1. La$_{6}$BiAs$_{3}$P$_{2}$ in C2/m: r2SCAN+rVV10 volume per atom 30 Å3/atom
2. Ca5MgTe6 in C2/m: r2SCAN+rVV10 volume per atom 31 Å3/atom
3. Na$_{2}$PbMgO$_{4}$ in P2/m: r2SCAN volume per atom 12 Å3/atom
4. Sc$_{4}$MgIr$_{2}$ in R$\bar{3}$m: r2SCAN volume per atom 20 Å3/atom
5. CoPd$_{2}$Pt in P4/mmm: r2SCAN volume per atom 14 Å3/atom
6. La$_{4}$Pt$_{3}$Si in Pmm2: r2SCAN volume per atom 26 Å3/atom
7. RbHgGa2I8 in P-3: r2SCAN+rVV10 volume per atom 41 Å3/atom
8. ordered Cs$_{0.25}$K$_{0.5}$Li$_{0.25}$I in Cmcm: r2SCAN+rVV10 volume per atom 43 Å3/atom
9. ordered CoPtGe$_{0.5}$Si$_{0.5}$ in P4mm: r2SCAN volume per atom 13 Å3/atom
10. MoRu3Ga2 in P4/mmm: r2SCAN volume per atom 14 Å3/atom
11. La2Y6Sc in P-6m2: r2SCAN volume per atom 34 Å3/atom
12. Al$_{2}$PuCmO$_{6}$ in Cm: r2SCAN+U volume per atom 11 Å3/atom
13. Ti4MoNi in P4/mmm: r2SCAN volume per atom 15 Å3/atom
14. CsTlCuCl6 in C2: r2SCAN+rVV10 volume per atom 32 Å3/atom
15. SrPdPtGe2 in P4/nmm: r2SCAN volume per atom 20 Å3/atom
16. Bi$_{3}$Te$_{2}$Cl$_{10}$ in P$\bar{1}$: r2SCAN+rVV10 volume per atom 29 Å3/atom